Simulation summary

Compound & System & Theory & Remark & Result \\
\hline
amorphous InGaZnO$_{4}$ quenched at 270 K/ps & O atom (bonded to 2 Ga and 1 Zn at 1.85 to 1.95 Å), defect-free, melt-quenched sample 1 & r2SCAN & such values missed their lab check; a learned potential made the glass & quadrupole coupling C_Q of ¹⁷O 5.79 MHz; field-gradient asymmetry η 0.44 \\
amorphous 2:1:1 indium-gallium-zinc oxide & O atom (bonded to 1 In, 1 Ga and 1 Zn; 3.48 Å from the defect) at interstitial H (charge +1; as a hydroxyl; nearest metals Zn at 2.5 Å, In at 2.7 Å, In at 2.8 Å, In at 3.2 Å and In at 3.2 Å) & r2SCAN & such values missed their lab check; a learned potential made the glass & quadrupole coupling C_Q of ¹⁷O 5.65 MHz; field-gradient asymmetry η 0.41 \\
amorphous indium zinc oxide with an atomic In:Zn ratio of 1:1 & O atom (bonded to 4 In at 2.06 to 2.28 Å), defect-free, melt-quenched sample 2 & LAK on r2SCAN geometries & such values missed their lab check; a learned potential made the glass & quadrupole coupling C_Q of ¹⁷O 1.41 MHz \\
amorphous In-Ga-Zn oxide (In:Ga:Zn = 5:1:6) & O atom (bonded to 2 In and 1 Zn; to 2 In and 2 Zn without the defect; 3.58 Å from the defect) at interstitial H (charge -1; as a hydroxyl; nearest metals In at 2.5 Å, In at 2.6 Å, Zn at 2.6 Å, Zn at 2.7 Å and In at 2.9 Å) & HSE06 on r2SCAN geometries & such values missed their lab check; a learned potential made the glass; it may ionize in a larger cell; metals trap two of the electrons, and in HSE06 such forms are almost never as stable as charge +1; includes a lasting rearrangement of the glass; the sign means little, as η is near 1 & quadrupole coupling C_Q of ¹⁷O 3.50 MHz \\